First-principles data

When monoclinic TiSi$_2$O$_6$ [C2] is calculated with revPBE (remark: doubtful: it includes the strain energy of another functional's geometry), the E$_{mix}$ (ref. SiO$_2$ and TiO$_2$, both P3221) is 4.405 meV atom⁻¹.